First-principles data

Compound & Symmetry & Case & measured & Functional & Result \\
\hline
Sm3Ir2Pt2Al4 & Immm & - & - & GGA-PBE & mass per unit volume 10.30 g/cc; energy relative to competing phases 20 meV/atom; total DOS at the Fermi energy 0.53 per eV per atom \\
LaGeSi & Cmcm & - & - & GGA-PBE & mass per unit volume 5.46 g/cc; energy relative to competing phases 141 meV/atom; atomisation energy per atom 4.71 eV/atom; total DOS at the Fermi energy 0.65 per eV per atom \\
KNiSb & Pnma & - & - & r²SCAN & mass per unit volume 4.30 g/cc; energy relative to competing phases 86 meV/atom; atomisation energy per atom 2.99 eV/atom; total DOS at the Fermi energy 0.63 per eV per atom \\
CsRbCu2O2 & Immm & - & - & r²SCAN & mass per unit volume 4.51 g/cc; atomisation energy per atom 3.54 eV/atom \\
(S$_{2}$F$_{3}$)(As$_{2}$F$_{11}$) & P1 & - & - & r2SCAN+D4 & mass per unit volume 2.94 g/cc; energy relative to competing phases 79 meV/atom \\
Hg2Ni3F12 & R-3 & - & - & r2SCAN+U & mass per unit volume 6.14 g/cc; energy relative to competing phases 11 meV/atom \\
TiPO$_{3}$F$_{3}$ & P2$_{1}$/m & nonmagnetic calculation & - & r2SCAN+rVV10 & mass per unit volume 2.70 g/cc; atomisation energy per atom 5.51 eV/atom \\
iron chromium sulfide & R$\bar{3}$m & - & FeCr2S4 (daubréelite, Fd-3m): density = 3.81 g/cm³ (measured density, natural mineral) & GGA-PBE & mass per unit volume 3.81 g/cc; energy relative to competing phases 106 meV/atom; atomisation energy per atom 4.19 eV/atom; total DOS at the Fermi energy 0.54 per eV per atom \\